Simulation summary

HSE06@PBE run on tetragonal MgSn₂PbO₄ (space group I4mm) finished: computed band gap = 2.48 eV
GGA-PBEsol run on tetragonal PtCuAl₄ (space group P4/mmm), (101) surface, 13.4 Å thick layer finished: surface energy = 1.35 J/m²
MACE-MPA-0 (machine-learned potential) run on Sc2InGaN4 (space group I4/mmm) finished: formation energy = -0.86 eV per atom
GGA-PBEsol run on TiGe2, (010) film, about 11 Å thick finished: density of states within about 0.2 eV of the Fermi level = 0.536 states/eV per atom
GGA-PBE run on monoclinic SnSi₂O₆ (space group C2/c), (001) surface, 5.1 Å thick layer finished: ionization energy = 6.88 eV
LDA run on orthorhombic RuB₂ (ruthenium diboride) (space group Pmmn), (100) surface, 4.3 Å thick layer (remark: doubtful: it includes the strain energy of another functional's geometry) finished: surface energy = 3.56 J/m²
LDA run on sinoite (disilicon dinitride oxide), Cl substitutional on O, on 1 of 6 sublattice sites finished: net spin moment of the cell = 1 μB, largest spin moment on one atom = 0.207 μB
GGA-PBE run on monoclinic ZnSnPAs (space group Cc) finished: formation energy = -0.20 eV per atom
GGA-PBE run on ordered SnS₁.₅Se₀.₅, sheet finished: electron affinity = 5.35 eV
HSE06@PBE run on orthorhombic InCl (indium monochloride) (space group Cmcm), (100) surface, 8.6 Å thick layer finished: electron affinity = 3.19 eV
PBE+D3(BJ) run on orthorhombic GaAl₂N₃ (space group Cmc2₁), neutral N-on-Al antisite defect (site 2 of 2), 24-atom supercell finished: net spin moment of the cell = 0.000 μB, largest spin moment on one atom = 0.000 μB
LDA run on wurtzite HgSe (space group P63mc), (11-20) surface, 6.5 Å film (remark: doubtful: it includes the strain energy of another functional's geometry) finished: surface energy = 0.28 J/m²
GGA-PBEsol run on AuAgZn2 (space group Fm-3m), neutral Ag vacancy, 32-atom cell, from the pure elements finished: formation energy = 0.28 eV
PET-OMat-S (machine-learned potential) run on L11 PtPd (space group R-3m) finished: volume = 15.4 Å³ per atom
r²SCAN+D3(BJ) run on Nb2O5 (space group Pmmn), (010) surface, 12.9 Å film finished: ionization energy = 6.08 eV; vs experiment: Nb2O5 (phase not stated): ionisation energy = 7.79 eV
HSE06@PBE run on orthorhombic Ba₃P₄ (space group Fdd2), (010) surface, 4.6 Å thick layer finished: electron affinity = 1.48 eV